Computed values

r2SCAN+SOC run on Hf4MoPd3 (space group P4/mmm, No. 123), neutral Hf antisite on the Mo site, 32-atom cell finished: electronic DOS in a window of about ±0.4 eV centered on the Fermi energy = 0.822 states/eV per atom